First-principles data

Formula	Space group	Functional	Remark	Volume [Å³ per atom]
ordered InAs0.875Sb0.125	P-4m2, tetragonal	PBEsol	-	29
Mg4PdCu	I422	r2SCAN+D3(BJ)-ATM+SOC	-	18
Zr8Fe3Ge	P422	r2SCAN	-	19
Ni2TiSi2	Fmmm, orthorhombic	LDA	-	12
ordered ScBr0.5Cl2.5	P1, triclinic	HSE06+D3	-	28
MgCd2WO6	R3	PET-OMat-S (machine-learned potential)	-	12
VSeCl	P2_1/m, monoclinic	r2SCAN+D3(BJ)	doubtful: it relaxed to a cell whose proportions differ from the given one's by over 8%	21
AuAgNi8	P2/m, monoclinic	SevenNet-l3i5 (machine-learned potential)	-	13